Compound & Symmetry & Functional & Principal EFG component V_zz at the Y site [×10²¹ V/m²] & EFG asymmetry parameter η at the Y site \\
\hline
YRb2P2S7 & C2, monoclinic & r²SCAN+rVV10 & -5.52 & 0.26 \\